Calculated properties

According to DFT (r2SCAN), VMg2N3 (space group Cmc2_1) has a nearest neighbours (V–N) of 1.76 Å and a nearest neighbours (Mg–N) of 2.07 Å.

According to DFT (r2SCAN), Cd4OF6 (space group P4_2/nmc) has a nearest neighbours (Cd–O) of 2.17 Å and a nearest neighbours (Cd–F) of 2.24 Å.

According to r2SCAN+U, ZrMoO4 (space group I41/amd) has a nearest neighbours (Mo–O) of 2.16 Å and a nearest neighbours (Zr–O) of 2.19 Å.

According to DFT (r2SCAN), BeHgS2 (space group I-42d) has a nearest neighbours (Be–S) of 2.12 Å and a nearest neighbours (Hg–S) of 2.56 Å.